compound; space group; system; method; remark; result
orthorhombic La₂NiSn₄ (010); Amm2; 4.5-Å-thick slab; DFT (PBEsol); -; specific surface energy 1.1 J m-2
tetragonal Al₄Mn₃; I4/mmm; neutral point defect V_Mn (8-fold site), Al-rich limit, 35-atom supercell; SOGGA; doubtful: it includes the strain energy of another functional's geometry; formation enthalpy 0.5 eV
hexagonal In₃Ti₄ (0001); P6₃/m; 11.8-Å-thick slab; r2SCAN+D3(BJ)-ATM; -; DOS within ~0.2 eV of EF 1.151 states/eV per atom
cubic CoU; I2₁3; -; DFT (r2SCAN); -; E_f -0.1 eV per atom